Simulation summary

| Compound | Space group | Case | Theory | Remark | Initial-state chemical shift of the sulfur 2p binding energy, referenced to the perfect lattice, for the atom with the higher value of 2 distinct kinds lying 3.9 Å from the centre of the defect [eV] | Initial-state S 2p BE shift vs. the perfect crystal (avg. of 2 atoms, 4.0 Å from defect center) [eV] | Initial-state Mo 3d BE shift vs. the perfect crystal (avg. of 2 atoms, 4.3 Å from defect center) [eV] |
|---|---|---|---|---|---|---|---|
| molybdenite (MoS₂) | P6₃/mmc, hexagonal | hydrogen at an interstitial site neighboring titanium replacing molybdenum, 2H polytype, at the measured lattice, charge -1 | r2SCAN meta-GGA | such values missed their lab check, which had only other elements | -0.31 | -0.05 | -0.61 |